formula; case; functional; remark; result
polar Pca2₁ ZrO2 with cation-site fractions of 12.5% Al and 12.5% Ta; zero stress, single Zr24Al4Ta4O64 SQS, single domain, axis 1 ∥ long axis, axis 3 ∥ P (fluorite reference); r²SCAN+rVV10; "not checked against measurements; uncertain, as one strain is very soft"; "d33 -3.1 pm/V; d31 -11.6 pm/V; d32 -1.9 pm/V; d15 -10.5 pm/V; d24 8.6 pm/V"
wurtzite AlN co-doped with Be (12.5% of cation sites) and Hf (12.5% of cation sites); cell and ions relaxed to zero stress, one Al36Be6Hf6N48 SQS cell, single ferroelectric domain; HSE06; the same calculation in r2SCAN+rVV10 missed its lab check; "d33 12.0 pm/V; d31 -4.7 pm/V; d15 -1.7 pm/V; effective d33,f of a film clamped by its substrate, along c 7.68 pm/V"